Simulation summary

Calculations on Hf4ZrN5 (R-3m) (+1% uniaxial strain along [11-20]) with DFT-PBEsol yield a unit-cell edge length c of 38.99 Å, a D<sub>calc</sub> of 12.68 g/cc, an average nearest-neighbor distance ⟨d<sub>NN</sub>⟩ of 2.239 Å, a shortest Hf nearest-neighbour distance of 2.219 Å, a longest center-to-vertex distance in the Hf coordination polyhedron of 2.259 Å and a strain averaged over the two transverse directions of -0.298 %. Calculations on Sr<sub>2</sub>ZrTiO<sub>6</sub> (I4/m) ((100)-plane biaxial strain: +0.75%) with DFT-PBEsol yield a unit-cell edge length c of 8.145 Å, a D<sub>calc</sub> of 5.290 g/cc, an average nearest-neighbor distance ⟨d<sub>NN</sub>⟩ of 2.105 Å, a shortest Zr nearest-neighbour distance of 2.080 Å, a longest center-to-vertex distance in the Zr coordination polyhedron of 2.091 Å and a perpendicular strain ε<sub>⊥</sub> along the (100) normal of -0.556 %. With DFT-PBE, we obtain for BaSrTi<sub>2</sub>O<sub>6</sub> (P4/mmm) ((100)-plane biaxial strain: -1.2%) a unit-cell edge length c of 7.877 Å, a D<sub>calc</sub> of 5.542 g/cc, an average nearest-neighbor distance ⟨d<sub>NN</sub>⟩ of 2.131 Å, a shortest Ti nearest-neighbour distance of 1.930 Å, a longest center-to-vertex distance in the Ti coordination polyhedron of 2.012 Å and a perpendicular strain ε<sub>⊥</sub> along the (100) normal of 0.868 %. Calculations on tetragonal PbTiO<sub>3</sub> (+1.2% [100] uniaxial strain) with DFT-PBE yield a unit-cell edge length c of 4.716 Å, a D<sub>calc</sub> of 7.165 g/cc, an average nearest-neighbor distance ⟨d<sub>NN</sub>⟩ of 1.994 Å, a shortest O nearest-neighbour distance of 1.746 Å, a longest center-to-vertex distance in the O coordination polyhedron of 2.007 Å and a strain averaged over the two transverse directions of -0.619 %. Measurements on unstrained PbTiO3 (P4mm) find a density of 7.9 g/cm³ (single crystal). Measurements on unstrained PbTiO3 (tetragonal perovskite, P4mm) find a = 3.903, c = 4.144 Å (298 K).